First-principles data

## tetragonal ordered CdSe0.5S0.5 [P-4m2]
PBEsol results
E_form: -0.60 eV atom⁻¹

## tetragonal Na5Gd4Si4O16F [I-4]
r2SCAN results
E_form: -3.15 eV atom⁻¹

## monoclinic ordered Sc3Se0.5S1.5 [P2_1/m]
r2SCAN results
E_form: -1.59 eV atom⁻¹

## hexagonal Ba3Ta6Si4O26 [P-62m]
r2SCAN results
E_form: -3.23 eV atom⁻¹

## monoclinic Ag2ZnSiSe4 [Pc]
HSE06 results
E_form: -0.51 eV atom⁻¹

## BaSrHfZrO6 [F-43m]
HSE06 results
E_form: -3.41 eV atom⁻¹

## Sc3Bi2S [Immm]
r2SCAN results
E_form: -1.17 eV atom⁻¹

## orthorhombic GaPSe2S2 [P222]
HSE06+D3 results
E_form: -0.37 eV atom⁻¹

## orthorhombic Mg3TeSe2 [Cmc2_1]
r2SCAN+rVV10 results
E_form: -1.30 eV atom⁻¹

## CoIn16Si15O48 [P312]
HSE06 results
E_form: -2.17 eV atom⁻¹

## tetragonal ordered Hg0.75Zn0.25Se [I-42m]
r2SCAN+rVV10 results
E_form: -0.37 eV atom⁻¹

## Hf2CuSb3 [P-4m2]
r2SCAN results
E_form: -0.40 eV atom⁻¹